| Formula | Space group | Method | Result |
|---|---|---|---|
| LaNiPtAl | R3m, #160 | r2SCAN | Ni–Al nearest-neighbor distance 2.51 angstrom; Pt–Al nearest-neighbor distance 2.53 angstrom; La–Ni nearest-neighbor distance 3.02 angstrom |
| Mg₆PtAu₅ | Immm, #71 | r2SCAN | Mg–Pt nearest-neighbor distance 2.76 angstrom; Mg–Au nearest-neighbor distance 2.79 angstrom |
| Hf3AuC2 | P63/mmc | r2SCAN | Hf–C nearest-neighbor distance 2.25 angstrom; Hf–Au nearest-neighbor distance 2.93 angstrom |
| Hf2ZrIn | I4/mmm | r2SCAN | dNN(Hf–Hf) 3.06 angstrom; Zr–In nearest-neighbor distance 3.06 angstrom |
| Y₃Au₄Ge₂Si₂ | Immm, #71 | r2SCAN | dNN(Ge–Ge) 2.58 angstrom; Au–Ge nearest-neighbor distance 2.59 angstrom; Au–Si nearest-neighbor distance 2.63 angstrom; Y–Au nearest-neighbor distance 3.05 angstrom; Y–Ge nearest-neighbor distance 3.06 angstrom |
| HfZrRh | Cmcm, #63 | r2SCAN | Hf–Rh nearest-neighbor distance 2.82 angstrom; Zr–Rh nearest-neighbor distance 2.84 angstrom |
| C₂₅H₃₁O₂Rh | P1, #1 | r²SCAN+rVV10 | H–C nearest-neighbor distance 1.08 angstrom; C–O nearest-neighbor distance 1.27 angstrom; dNN(C–C) 1.38 angstrom; Rh–O nearest-neighbor distance 2.03 angstrom |
| Ba2Zn3Ga4Al | P-4m2 | r2SCAN | Zn–Ga nearest-neighbor distance 2.64 angstrom; Ga–Al nearest-neighbor distance 2.66 angstrom; Ba–Ga nearest-neighbor distance 3.41 angstrom |
| BiMnRhO₆ | P4₂nm, #102 | r²SCAN+U | Mn–O nearest-neighbor distance 1.92 angstrom; Rh–O nearest-neighbor distance 1.99 angstrom; Bi–O nearest-neighbor distance 2.11 angstrom |
| ZrTi₃Au₄ | P4mm, #99 | r2SCAN | Ti–Au nearest-neighbor distance 2.73 angstrom; Zr–Au nearest-neighbor distance 2.78 angstrom |
| Ca₈Au₂Sn | C2/m, #12 | r2SCAN | Ca–Au nearest-neighbor distance 2.99 angstrom; Ca–Sn nearest-neighbor distance 3.33 angstrom |
| LaPtSi | P-6m2, #187 | r2SCAN | Pt–Si nearest-neighbor distance 2.43 angstrom; La–Pt nearest-neighbor distance 3.28 angstrom |